Simulation summary

Compound	Case	Functional	top-layer Ga Bader charge [e]	net atomic charge of Ga from Bader analysis, second layer [e]	Bader charge of the Ga atom in the third atomic layer [e]	Bader charge of the Ga atom in the fourth atomic layer [e]	Bader atomic charge of Ga in layer 6 [e]
clean AlSb(110)	neutral Ga atom on Al's site, 1.61 nm² cell	r²SCAN+rVV10	0.36	0.38	0.39	0.41	0.41